Computed values

With r²SCAN, we obtain for the (10-10) facet of hexagonal cadmium selenide (P63mc) (wurtzite structure, 18.8 Å slab, relaxed in the 1×1 cell, cut between atomic planes 2.50 Å apart, with Cd and Se outermost on both sides) (remark: may be a surface state) an ionization energy from the highest occupied level of 5.95 eV.
With r²SCAN, we obtain for the (111) surface of Ga2O3 (C2/m) (β-gallia-type structure, axes b < c < a, β = 104°, 17.9 Å slab, relaxed in the 1×1 cell, cut between atomic planes 1.16 Å apart, with O outermost on both sides) (remark: a lower structure may be missing; may be a surface state) a smaller of the 2 distinct ionization energies of 6.74 eV and a depth of the highest occupied level below the vacuum level, larger of 2 distinct values of 7.00 eV.
With r2SCAN+rVV10, we obtain for the (0001) surface of ZrS2 (P-3m1) (1T polytype, 17.6 Å slab, relaxed in the 1×1 cell, cut between atomic planes 2.97 Å apart, with S outermost on both sides) (remark: may be a surface state) an ionization energy from the highest occupied level of 6.78 eV.